Calculated properties

Within harmonic transition-state theory on RPBE//rev-vdW-DF2, the reaction cyclo[C(CH(CH2)2)CCHC(CH3)(O)CCH]* + O* → cyclo[C(CH(CH)(CH2))CCHC(CH3)(O)CCH]* + OH* on Ru(10-15) is found to have a log10 of the site-normalized forward rate constant in s⁻¹ at unit coverages, 200 °C of -3.8, a log10 of the site-normalized forward rate constant in s⁻¹ at unit coverages, 300 °C of -0.8, a log10 of the site-normalized forward rate constant in s⁻¹ at unit coverages, 400 °C of 1.3 and a log10 of the reverse rate constant in s⁻¹ at 300 °C, per site at unit coverages of -1.3.
Within transition-state theory on r2SCAN+rVV10, MoO2Cl2 adsorbed on a full inhibitor layer of 1-hexyne (bound by BuCCH → C6H9* + ½ H2; 5.9 per nm²), less one molecule per cell, on clean (110) facet of Mo (1.54 nm² slab cell, gas phase at 10 Pa) (remark: not checked against measurements; it binds more strongly between the inhibitors; with estimated vibrations) is found to have a log10(equilibrium coverage) of the molecularly adsorbed species at 400 °C, as a fraction of sites and with reactions neglected of -8.6.
Within DFT-HSE06, AuPb2 in I4/mcm (r2SCAN structure) is found to have a (ρ₀λ)_a, constant mean free path of 14.2 ×10⁻¹⁶ Ω m², a ρλ along the c axis at constant λ of 17.2 ×10⁻¹⁶ Ω m² and a resistivity-mean free path product ρλ in the constant-λ approximation (from the orientationally averaged conductivity) of 15.1 ×10⁻¹⁶ Ω m².
Within DFT-r2SCAN, a Ga atom (neighbours O at 1.79, 1.80 and 1.82 Å; nearest metal In at 2.96 Å; 1.85 Å from the defect) at an O vacancy (charge +1; the missing O was bonded to 2 In and 1 Ga; nearest metals Ga at 1.8 Å, In at 2.1 Å, In at 2.4 Å, In at 2.8 Å and Ga at 3.4 Å) in amorphous phase of In-Ga-Zn-O with 2:1:1 cation stoichiometry (remark: not checked against measurements; a learned potential made the glass; this method's Ga and In couplings were 30 to 70% too small in two measured radicals; the isotropic part lacks core polarization; this form is never the stable one in HSE06) is found to have an A_iso(⁶⁹Ga) of 274 MHz, a ⁶⁹Ga hyperfine tensor eigenvalue closest to zero of 235 MHz, a principal value of A(⁶⁹Ga) with the second-largest magnitude of 238 MHz and a largest-magnitude principal value of the ⁶⁹Ga hyperfine tensor of 348 MHz.
monoclinic (P21/c) HfO2 with Ce on 6.25% of the cation sites (clamped to the polar phase's (001) plane at -3% biaxial strain, in its own lowest orientation, one quasi-random Hf30Ce2O64 cell) was studied in r2SCAN+rVV10 (remark: not checked against measurements), where its tr(ε^S)/3 (static, relative) equals 17.2, its static ε^S33 in the film frame, long axis along the normal and twofold axis in the plane equals 15.2, its mean optical dielectric constant equals 4.75, its smallest principal static relative permittivity, strain-clamped equals 14.8, its middle eigenvalue of the static dielectric tensor at fixed strain equals 17.9 and its maximum principal static dielectric constant, strain-clamped equals 19.0.
Within DFT-r2SCAN, Co occupying an interfacial Si site in the coincidence-matched Si-terminated CoSi2(111)/Ta-terminated WC-type TaN(0001) heterostructure (lowest-energy site, 1 antisite per 0.86 nm², 7:12 surface-cell coincidence, twist 10.9°, TaN strain -2.2% and -2.2%) (remark: an idealized interface, with no sites tried inside the TaN) is found to have a minimum Co-Si separation at the Co antisite of 2.35 Å, a minimum Co-Co interatomic distance measured from the antisite atom of 2.62 Å, a Bader partial charge of the Co antisite defect atom of -0.11 e, a Hirshfeld magnetic moment of the Co antisite of 0.44 Bohr magnetons and a Voronoi cell volume of the Co antisite atom of 11.5 Å³.
Within r2SCAN + harmonic transition-state theory, an Si2=N• dangling bond near the Si3N4/Si(001) interface (0.1 Å into the amorphous Si3N4 from interface 1, total charge 0, reaction: N• + H2 → N-H + H) (remark: one path at one site in one model; the released atom ends up bonded, not free; a carrier stays in the bands, so the reacting atoms have another charge; only H's modes are counted; no tunnelling; not checked against measurements) is found to have a forward H/D kinetic isotope effect at 125 °C of 3.0, a forward H/D kinetic isotope effect at 400 °C of 2.4, a reverse-rate isotope ratio, H over D, at T = 125 °C of 5.9 and a reverse-rate isotope ratio, H over D, at T = 400 °C of 3.0.
Within ωB97M-V/SMD//B3LYP-D4, TS1 for cleavage of the Si–N bond of Si(NH2)3–N(SiH3)2 (silicon nitride cluster model) by aqueous H2SO4 (3 further explicit waters, etchant at 1 mol/L, its parts already together, associative path; at this point: Si-O forms) is found to have a bond order (Wiberg) of the Si–N linkage to the departing fragment of 0.84, an IAO atomic charge at the Si centre of 1.76 e, an IAO-derived partial atomic charge on the N being displaced of -1.32 e and a Si-O WBO (bond being formed) of 0.09.
Within LAK ΔSCF on r2SCAN geometries, a Zr atom (bonded to 5 O at 2.01 to 2.46 Å and 1 Pt at 2.67 Å; 2.5 Å into the amorphous ZrO2 from the electrode's outer plane) in a stack of Pt/a-ZrO2/Pt junction with (111)-oriented electrodes (remark: atoms' shifts narrowly missed their lab check; one small model of the interface; the shift's zero is unsure by a few tenths of an eV) is found to have a Zr 3d BE shift (reference: mean peak position in amorphous ZrO2, 3–5.5 Å from the metal) of -0.19 eV.
Within HSE06 on r2SCAN+rVV10 geometries, La-doped wurtzite Ga0.75Sc0.25N with La on 8.33% of cation sites (zero stress, one Ga32Sc12La4N48 SQS supercell, coherent switching path through the planar layered-hexagonal structure) is found to have a calculated band gap (at the transition state) of 2.41 eV.
The band of the symmetric C-H stretch of CH3 bonded to Si (2 modes per cell) at the reacting site after the step O-H* + SiMe3Cl → O-SiMe2Cl* + CH4 on α-cristobalite SiO2(101) surface with 4.9 single silanol groups per nm² (cell area 1.6 nm²) was studied in rev-vdW-DF2 (remark: not checked against measurements; the product may have lower forms), where its out-of-plane IR intensity per cell equals 1.2 km/mol.
An In atom (bonded to 6 O; 2.50 Å from the defect) at an O vacancy holding two H (charge +2; as one H on metal and a hydroxyl; the missing O was bonded to 2 Ga and 1 Zn; nearest metals Ga at 2.0 Å, Zn at 2.1 Å, Ga at 2.5 Å, Ga at 3.1 Å and In at 3.4 Å) in amorphous InGaZnO4 was studied in LAK on r2SCAN geometries (remark: such values missed their lab check, which had only other elements; a learned potential made the glass), where its C_Q(¹¹⁵In) equals 123 MHz.
Within DFT-r2SCAN, Ru diffusing interstitially in tetragonal Ti2CN in I41/amd (ordered alloy) (remark: not checked against measurements) is found to have a diffusion barrier along [100] of 0.79 eV, an activation energy for migration in three dimensions of 0.98 eV and a highest saddle-point energy along the Ru diffusion path relative to bulk Ru of 9.68 eV.
Within r2SCAN+rVV10, hexafluorobutadiene adsorbed on bare Si(100), with buckled dimers (p(2×2)) (molecular adsorption, coverage 0.85 nm⁻²) is found to have a d_min(C_ads-Si_surf) of 1.97 Å, a largest adsorption-induced change in C-C bond length of 0.237 Å and a largest adsorption-induced change in C-F bond length of 0.081 Å.
a self-supporting (011)-cut sheet of orthorhombic HfO2 (polar space group Pmn2_1, No. 31) made up of 5 layers of cations (indexed on a 3.4 × 5.1 × 3.8 Å cell, with 4 H2O taken up on each face per 43 Å² cell, faces named by its polarization as cut) was studied in r2SCAN on r2SCAN+rVV10 geometries (remark: the same calculation in r2SCAN+rVV10 missed its lab check; the film left that phase as it relaxed, and what it became depends on the search; rough, as the bare film leaves this phase), where its total-energy change on adsorption per H2O added to the pristine slab (negative if stabilizing) equals -1.119 eV.
Within rev-vdW-DF2, Si-terminated tetragonal WSi2(112) with I substituted for one first-layer Si atom (I displaced from the lattice site after relaxation) (remark: this method missed its lab check on pure metals) is found to have an I-for-Si substitutional energy with μ(I) = E(HI, gas) − ½E(H2, gas) and μ(Si) = E(solid Si) per atom of -0.90 eV and a segregation energy ΔE_seg referenced to a like site 4.4 Å beneath the surface (negative values favour this site) of -4.92 eV.